Calculated properties

Calculations on the reaction O-H* + Hf(OtBu)4 → O-Hf(OtBu)3* + tBuOH (Hf(OtBu)4 = tetrakis(tert-butoxo)hafnium) at a full inhibitor layer of acetylacetone (enol) (bound by Hacac + OH* → C5H7O2* + H2O; 3.3 per nm²), less one molecule per cell, on amorphous HfO2 surface bearing 6.7 OH groups per nm² (simulation cell cross-section 1.19 nm²) with rev-vdW-DF2//r²SCAN+rVV10 (remark: not checked against measurements; a surface atom is drawn up, over an unknown barrier; an unconfirmed saddle; one patch of a glass that a learned potential made) yield a transition-state energy (relative to the separated reactants) of 1.22 eV and a shift of the transition-state energy by the inhibitor (inhibited less uninhibited surface, each at its best site) of 2.72 eV.